At the DD-PBE0 on HSE06 geometries level, the (O_i + Sn_Ga) complex in IGZO (InGaZnO4) in P2/m, No. 10 (Ga/Zn row ordering, 0 charge state, spin-1/2, near-C1 symmetry) (remark: this charge is never the stable one) shows a net spin on all the Ga atoms of 0.00 electrons, a net spin on all the In atoms of 0.00 electrons, a net spin on all the O atoms of 1.02 electrons, a net spin on all the Sn atoms of 0.00 electrons and a net spin on all the Zn atoms of -0.01 electrons.